First-principles data

DFT-PBEsol run on FrAg3S2 (P-3m1) (remark: without LO-TO splitting) finished: highest-frequency Γ mode without LO–TO splitting = 362 cm⁻¹
DFT-PBEsol run on Rb2SrCd2S4 (C2/m, no. 12) finished: static relative permittivity = 10.6